{"compound": "orthorhombic Fe2CuS3", "method": "vdW-DF2", "bulk modulus B [GPa]": 55, "observed": "bulk modulus = 55.3 GPa (cubanite, single crystal, isothermal, pressure derivative assumed 4, static compression)"}